Calculated properties

According to r2SCAN, N on P's site in zinc-blende BP (space group F-43m) has a net atomic charge of N from Bader analysis, defect charge state 0 of -1.98 e.
According to r2SCAN, a nitrogen-on-carbon substitution in 3C-SiC (space group No. 216) has a net atomic charge of N from Bader analysis, defect charge state +1 of -2.37 e.
According to r2SCAN+rVV10, interstitial N in zinc-blende GaSb (space group F-43m) has a net atomic charge of N from Bader analysis, defect charge state -1 of -1.48 e.
According to r2SCAN+rVV10, a neutral N atom on C's site in H-covered diamond(001)-2×1 (1.01 nm² supercell) (remark: a carrier lies partly on the slab's underside) has a Bader charge of the N atom (in the sixth atomic layer) of -1.01 e, a Bader charge of the N atom (in the ninth atomic layer) of -1.02 e and a Bader charge of the N atom (in the top atomic layer, without that site's H) of -0.88 e.